1. NaLaZn2Cd2P4 (Pm, #6), +3% strain along [010], no Poisson relaxation: DFT-PBEsol elastic strain energy 6.800 meV atom⁻¹, uniaxial stress (tension positive) 3.635 GPa
2. rutile TiO2, (100) biaxial strain, ε = -3%: GFN1-xTB (tight binding) elastic strain energy 13.16 meV atom⁻¹, average in-plane normal stress (+ tensile, − compressive) -7.636 GPa